Computed values

compound; symmetry; system; method; remark; result
α-cristobalite SiO2(101) with 4.9 single silanols per nm²; -; "reaction O-Ge(OEt)3* + H2O → O-Ge(OH)(OEt)2* + EtOH (co-reactant's ligand exchange; following O-H* + Ge(OEt)4 → O-Ge(OEt)3* + EtOH; the grafted Ge is bonded to one O of the surface), 1.63 nm² cell"; transition-state theory on HSE06-D3(BJ)//r²SCAN+rVV10 with a CCSD(T) cluster correction; "r2SCAN+rVV10 missed its lab check on barriers; a higher saddle may lie on the way"; "log10 k for the surface reaction of the adsorbed reactant (k in s⁻¹, 300 °C) 2.3; log10 k for the surface reaction of the adsorbed reactant (k in s⁻¹, 400 °C) 3.6"
HfO₂ in the monoclinic P21/c phase, anion-doped with Se on 1.56% of anion sites; -; variable-cell relaxation to zero stress, Hf₃₂O₆₃Se supercell; LDA; -; "mean static relative permittivity at constant strain 18.3; minimum principal static dielectric constant (clamped, constant strain) 14.9; intermediate principal low-frequency dielectric constant at constant strain, ionic plus electronic 18.9; highest principal static k value at fixed strain 21.1"
ordered Hf₀.₅Zr₀.₅O₂; Pc, no. 7; F_{O}–Al_{Zr}, polar orthorhombic phase, Hf and Zr in alternate (001) planes, charge +1, spin 1/2, on the O site with 2 Hf and 1 Zr at a mean 2.11 Å, about C1 symmetry, nucleus: Hf with 7 O at 2.05 to 2.29 Å, 3.64 Å from the atom with the most spin; DD-PBE0 on HSE06 geometries; "a lower, rearranged state exists; the isotropic part lacks core polarization"; "A_iso(¹⁷⁷Hf) -3.98 MHz; dipolar ¹⁷⁷Hf hyperfine coupling constant T (A∥ = a_iso + 2T) 0.35 MHz"
clean (100) facet of MgO; -; ordered monolayer of the phosphonic acid C10H6F17O3P (R-PO(OH)2 → RPO3H* + H*, R = 1H,1H,2H,2H-perfluorodecyl, H* on a surface anion), molecular coverage 2.84 nm⁻², 1 per periodic cell; r²SCAN+rVV10 on rev-vdW-DF2 geometries; not checked against measurements; reaction energy per molecule relative to the uncoated surface and gas-phase molecules (negative = favorable) -2.96 eV
clean (100) surface of tungsten; -; one impact of a neutral 15 eV He atom, at normal incidence, lateral offsets 1.46 Å and 1.59 Å from two W atoms at the top, surface at 0 K; PBEsol on r²SCAN geometries; "not checked against measurements; one trajectory, not a mean; too near zero to tell its sign"; post-impact energy of the relaxed slab and all species leaving it, kinetic energy excluded, with respect to the original slab and the isolated projectile -0.12 eV
SiH2Cl2 adsorbed on Si-terminated Mo3Si(110) precovered with 8.9 Cl per nm²; -; 1.35 nm² cell; rev-vdW-DF2; "this method missed its lab check on clean surfaces; it may split as it lands; an adsorbed state may be short-lived; it binds differently on the clean surface"; change in adsorption energy relative to the clean surface (positive = weaker binding) 1.29 eV
Si on Ga's site with added H near the interface of Si3N4 on the polar faces of GaN; -; in the GaN, 3.3 Å away from interface 1 with Si₃N₄, gallium face (0001); HSE; "one site in one model; the passivant doesn't stay bonded at the defect; not checked against measurements"; "H binding energy E_b (free-atom reference, E_F at the GaN VBM, positive = bound) 3.34 eV; H removal energy referenced to the free atom at E_F = (E_c + E_v)/2 of GaN (positive if bound) 1.74 eV"
Ni₂Si; Pnma, no. 62; Sb_{Si}; r²SCAN; not checked against measurements; defect formation energy of dissolved Sb, chemical potentials fixed by bulk Sb and bulk Si 2.22 eV
O diffusing inward at the Al-terminated γ-TiAl(110) surface; -; indices of the four-atom cell, the most weakly bound atom of an adsorbed layer of 4.4 O atoms/nm² (3 per cell), with the others left on the surface, from its most stable site up to 2.15 Å deep to that 2.15 to 5 Å deep; BEEF-vdW on rescaled rev-vdW-DF2 geometries; "not checked against measurements; the shallow and deep sites lie at nearly one depth; not the effective barrier, as the route passes a lower minimum that would trap the atom"; E_TS − E_IS without zero-point energy 0.92 eV
Ti₂CN; I4₁/amd, no. 141; vacancy-mediated Ca diffusion, ordered alloy, substitutional on the Ti site, paired with a Ti vacancy; PBEsol on r²SCAN geometries; not checked against measurements; E_b(solute–vacancy), with E_b > 0 for attraction -0.01 eV
hydroxylated hexagonal La2O3(0001), with 10.0 OH per nm²; -; reaction O-H* + ZrCl4 → O-ZrCl3* + HCl (first ligand exchange), 1.20 nm² cell; rev-vdW-DF2//r²SCAN+rVV10; not checked against measurements; "reaction energy with both reactants and products at infinite separation -2.24 eV; ΔE_rxn from the separated reactants to the separated products, at the most favourable site found -2.41 eV; energy change from separated reactants to products still adsorbed on the surface -2.85 eV; product desorption energy 0.61 eV"
Si(100)-(2×1), with one H on each dimer atom; -; reaction Si-H* + InEt3 → Si-InEt2* + C2H6 (ligand exchange on a hydrogen-ended surface), 1.18 nm² cell; r²SCAN+rVV10; not checked against measurements; "energy change on reactant adsorption (adsorbed minus separated) -0.70 eV; E_rxn (non-interacting reactants to non-interacting products) -1.34 eV; energy of the separated products relative to the separated reactants for the best site identified -1.45 eV; relative energy of the adsorbed product state before desorption (separated reactants = 0) -1.69 eV; gaseous product desorption energy 0.36 eV"